crystal  system  method  remark  result
5-atom Au cluster on the β-Si3N4(10-10) surface with NH2 and NH groups at 4.5 and 4.5 per nm², respectively  lowest-energy geometry found, no chemical reaction with the support  rev-vdW-DF2  the same calculation in r2SCAN+rVV10 missed its lab check  energy per metal atom referenced to the bulk phase of the metal 0.99 eV; E_b/n relative to isolated gas-phase atoms (positive = bound) 2.38 eV; energy required to break up into separate 3- and 2-atom clusters on the surface 0.19 eV
Co_n cluster (n = 2) on silylated α-cristobalite SiO2(101) (OSiMe3 coverage 2.4 nm⁻², OH coverage 2.4 nm⁻²)  lowest-energy geometry found, no chemical reaction with the support  rev-vdW-DF2  the same calculation in r2SCAN+rVV10 missed its lab check; an atom lies within the surface; rests on an intact structure that is metastable against reacting with the surface  energy per metal atom referenced to the bulk phase of the metal 3.33 eV; E_b/n relative to isolated gas-phase atoms (positive = bound) 1.84 eV